DFT results

Calculations on the (112̄0)-plane 180° domain wall of wz-Al₀.₇₀₈Sc₀.₂₉₂N (armchair inversion domain boundary, single random configuration of 240 sites) with HSE06 on r²SCAN+rVV10 geometries (remark: not checked against measurements) yield a DW energy of 223 mJ/m² and a mean Eb for domain wall motion by one step, wall kept flat of 176 mJ/m².
Calculations on the 180° DW on (110) in o-Hf₀.₅Zr₀.₅O₂ (Pca21) (with the tetragonal pattern reversed and the polar layers in register, cations ordered in planes that alternate along c) with r²SCAN (remark: not checked against measurements) yield a DW energy of 178.1 mJ/m², a barrier for rigid one-step wall motion, O staying in its cation tetrahedron of 584.5 mJ/m² and a cross-wall polarization change (O staying in its cation tetrahedron) of 103.7 μC cm⁻².